Simulation summary

Crystal & Symmetry & Case & Functional & Remark & Result \\
\hline
cubic rhodium aluminide & Pm$\bar{3}$m & tensile axis ∥ [111], all other σ$_{ij}$ = 0 & RPBE & - & Cauchy stress at 1% tensile strain 2.50 GPa; Cauchy stress at 2.5% tensile strain 5.77 GPa; Cauchy stress at 5% tensile strain 10.0 GPa; Cauchy stress at 7.5% tensile strain 13.2 GPa; Cauchy stress at 10% tensile strain 15.5 GPa; Cauchy stress at 12.5% tensile strain 17.0 GPa \\
TaAl3 & I4/mmm & D022 structure, under a constant hydrostatic pressure of 8 GPa, in tension along [100], other stresses relaxed, stress and strain counted from the hydrostatic state & DFT-r2SCAN & past the first instability in r2SCAN & Cauchy stress at 17.5% tensile strain -1.44 GPa \\
cubic nickel monoaluminide & Pm$\bar{3}$m & tensile axis ∥ [221], all other σ$_{ij}$ = 0 & RPBE & past the first instability in r2SCAN & Cauchy stress at 25% tensile strain 18.8 GPa \\
ruthenium metal & P6$_{3}$/mmc & periodically ordered alloy containing 1 S_Ru per 16 Ru lattice sites, neutral Ru15S cell of symmetry Pm, in tension along [0001], other stresses relaxed & DFT-r2SCAN & the cell distorts with no load, and only one orientation of that was followed & Cauchy stress at 10% tensile strain 28.9 GPa; Cauchy stress at 12.5% tensile strain 24.5 GPa \\